Relaxed structures from a DFT study of an O vacancy near the interface of HfSiO4 on Si(001)

They can include metastable forms and reference structures, such as a clean host or a free molecule. Learned potentials proposed many of the starting structures, and made any amorphous part.

A reaction's end (H5Hf19O87Si123, charge +1), relaxed in HSE06:
234
Lattice="10.8885 0 0 0 10.8885 0 -1.2979 0.0441 32.6726" pbc="T T T"
O 1.196 3.93 0.088
O 3.591 6.81 0.092
O 9.24 1.418 0.156
Si 0.249 5.218 0.472
Si 4.82 5.767 0.455
Si 5.628 10.243 0.483
Si 8.103 2.494 0.633
Si 7.424 8.645 0.649
Si 10.342 0.339 0.707
Si 2.55 7.919 0.74
Si 2.271 2.877 0.761
Si 9.326 4.172 1.738
Si 6.485 1.234 1.779
Si 6.449 6.862 1.808
Si 3.841 4.139 1.912
Si 3.843 9.516 1.875
Si 9.185 9.559 1.898
Si 1.038 1.401 2.055
Si 1.103 6.719 2.072
Si 7.888 5.475 3.095
Si 5.187 2.673 3.157
Si 10.554 8.159 3.23
Si 2.464 10.873 3.238
Si 7.853 0.014 3.289
Si 10.574 2.834 3.293
Si 5.123 8.134 3.291
Si 2.504 5.415 3.391
Si 6.564 4.068 4.498
Si 3.806 1.368 4.581
Si 9.225 1.408 4.604
Si 9.192 6.798 4.572
Si 1.08 9.507 4.57
Si 6.5 9.515 4.625
Si 1.079 4.083 4.685
Si 3.823 6.808 4.701
Si 10.613 0.012 5.912
Si 7.875 2.748 5.95
Si 5.219 5.406 5.938
Si 2.441 2.69 5.98
Si 10.578 5.466 5.961
Si 7.862 8.147 5.964
Si 2.423 8.177 5.98
Si 5.143 10.89 5.96
Si 1.073 1.33 7.329
Si 6.52 1.367 7.294
Si 3.824 4.071 7.291
Si 9.239 4.085 7.326
Si 1.063 6.812 7.313
Si 6.531 6.772 7.341
Si 3.787 9.533 7.338
Si 9.255 9.529 7.272
Si 2.456 5.447 8.631
Si -0.291 8.171 8.649
Si 7.886 10.878 8.628
Si -0.29 2.706 8.673
Si 5.169 2.719 8.652
Si 7.89 5.423 8.708
Si 5.152 8.147 8.678
Si 2.425 10.874 8.704
Si 9.214 1.336 10.022
Si 3.823 1.366 10.008
Si 1.106 4.088 9.985
Si 3.792 6.784 10.048
Si 9.259 6.813 10.021
Si 1.06 9.488 10.04
Si 6.547 9.513 10.009
Si 6.508 4.055 10.05
Si 2.489 2.758 11.338
Si -0.251 5.447 11.341
Si 5.19 10.89 11.347
Si 7.837 2.665 11.406
Si 5.17 5.432 11.414
Si 2.425 8.138 11.412
Si 7.89 8.144 11.388
Si -0.33 10.838 11.362
Si 1.102 1.347 12.564
Si 9.24 4.085 12.635
Si 3.846 9.53 12.686
Si 6.478 1.306 12.826
Si 3.828 4.072 12.793
Si 1.07 6.763 12.786
Si 6.549 6.787 12.774
Si 9.207 9.495 12.787
Si 2.464 0.055 13.934
Si -0.277 2.668 13.859
Si 7.923 5.369 14.092
Si -0.309 8.127 14.133
Si 5.183 8.198 14.094
Si 5.141 2.699 14.212
Si 2.478 5.442 14.152
Si 7.805 10.786 14.194
Si 9.29 1.354 15.255
Si 1.051 3.949 15.283
Si 1.17 9.568 15.267
Si 3.666 1.346 15.505
Si 6.59 4.021 15.538
Si 3.881 6.834 15.489
Si 9.183 6.801 15.534
Si 6.47 9.426 15.691
Si -0.112 0.125 16.538
Si -0.488 5.088 16.554
Si 8.28 2.833 16.741
Si 5.631 5.83 16.681
Si 2.676 8.477 16.682
Si 1.962 2.412 16.822
Si 4.799 10.691 16.844
Si 7.331 7.495 16.892
O 9.299 4.064 17.155
O 0.907 1.21 17.29
O 3.684 9.581 17.545
H 10.046 10.242 17.574
O 1.695 7.865 17.82
O 0.459 5.457 17.953
O 5.324 0.732 18.107
O 8.152 1.972 18.089
H 5.235 5.47 18.064
H 1.082 4.722 18.165
O 2.143 3.106 18.294
O 7.659 7.495 18.506
Hf 0.609 7.157 19.234
O 3.166 0.754 19.608
Si 4.801 1.084 19.586
O -0.31 0.463 19.805
O 9.972 8.501 19.773
Hf 8.834 1.779 19.947
O 4.036 7.795 19.858
Hf 1.474 2.166 20.004
O -0.16 3.305 20.114
O 1.347 9.248 20.074
Hf 3.311 9.582 20.106
O 5.103 2.546 20.163
O 4.324 5.124 20.223
O 7.49 0.446 20.324
O 1.92 6.314 20.317
O 8.305 3.675 20.405
Hf 8.221 7.305 20.383
Si -0.16 9.843 20.423
O 5.191 10.65 20.534
Si 9.664 4.556 20.599
Si 3.517 6.465 20.65
O 2.714 3.248 21.037
Si 4.256 3.696 20.988
O 7.613 9.028 21.27
Si 6.649 10.415 21.463
O 7.033 6.272 21.659
O 1.396 1.024 21.896
O -0.45 9.873 22.001
O 9.337 1.635 22.091
O 3.144 9.848 22.116
O 9.952 4.784 22.217
O 3.672 6.768 22.2
O 9.305 7.386 22.296
O 4.917 3.939 22.48
O 5.734 9.26 22.589
O 6.935 0.578 22.698
Si 2.655 0.408 22.77
O 3.838 1.44 22.915
Si 8.05 1.682 23.13
Si 9.689 6.063 23.17
Hf 7.374 8.024 23.2
Hf -0.181 0.381 23.298
Hf 6.593 5.042 23.343
O 7.371 3.128 23.361
Hf 4.191 8.218 23.419
O 5.759 6.988 23.924
O 8.282 5.952 24.021
O 2.137 8.012 24.048
O 1.835 0.098 24.133
O 0.078 6.227 24.116
Hf 4.581 2.746 24.227
O 8.942 1.017 24.351
O 7.868 9.174 24.64
Si 1.352 6.844 24.876
O -0.234 10.023 24.928
O 5.641 1.334 25.027
O 5.649 4.415 25.152
O 2.436 5.683 25.215
O 3.976 9.293 25.202
O 3.014 3.153 25.335
Hf 1.747 9.456 25.749
Hf 8.88 10.341 25.814
Si 2.523 4.417 26.224
O 0.947 7.701 26.182
Si 5.909 1.129 26.586
Si 4.516 9.325 26.737
O 7.444 0.699 26.904
O 1.072 4.294 26.946
O -1.065 1.182 26.965
O 5.629 8.204 27.081
O 5.06 10.779 27.123
Hf 5.716 4.461 27.244
O 1.171 10.647 27.213
O 5.642 2.536 27.29
O 3.593 4.641 27.446
O 8.979 9.184 27.408
O 3.136 9.144 27.534
O 7.629 4.747 27.749
Si 0.197 0.793 27.842
O 1.126 2.027 28.408
Si 5.785 7.68 28.636
Hf 8.398 1.111 28.684
O 5.176 6.173 28.651
Hf 0.594 4.109 28.791
O 9.563 3.219 28.884
Si 8.472 8.903 28.91
Si 8.647 4.609 28.999
O 7.37 7.704 28.996
O 3.533 0.863 29.09
O -0.922 5.614 29.075
O -0.6 0.321 29.201
O 5.264 3.844 29.538
O 7.839 10.28 29.46
Si 2.301 1.708 29.593
O 4.89 8.594 29.595
Hf 3.67 5.059 29.724
O 1.614 5.725 29.652
Hf 3.339 9.808 29.724
O 7.161 2.092 29.773
O -1.092 8.515 29.828
O 2.401 3.321 29.895
O 1.609 8.795 29.947
O 7.726 4.556 30.338
Si 6.548 3.411 30.435
Hf 0.17 7.022 30.424
O 1.571 0.671 30.611
Hf 0.18 10.104 30.759
O 3.968 5.383 31.607
O 3.844 10.272 31.605
O -0.943 6.093 31.741
O 6.116 3.184 31.963
H 6.546 8.291 31.95
O 0.406 8.423 32.072
O -1.051 10.781 32.067
H 1.67 2.223 32.335
